Au3Li2NaC6 (R32) was studied in DFT (r2SCAN), where its static dielectric constant equals 7.
Within DFT (r2SCAN), Ag4C2S3O3 (Pm) is found to have a ΔH_f of -0.4 eV per atom.